Computed values

Al₂Si₃Sr₃ (#63) | DFT (r2SCAN) | reflectance at a wavelength of 450 nm: 41 % | reflectance at a wavelength of 550 nm: 43 % | reflectance at a wavelength of 633 nm: 41 % | reflectance at a wavelength of 650 nm: 41 %